compound  space group  system  method  remark  result
Mg3Cd3SeSTe4  Cm  -  SG4  doubtful: it includes the strain energy of another functional's geometry  formation energy -0.65 eV/atom
Mg9InSn2  P4/mmm, #123  point defect Sn_i^{×}, 24-atom cell  HSE06  doubtful  density of states within about 0.4 eV of the Fermi level 0.322 states/eV per atom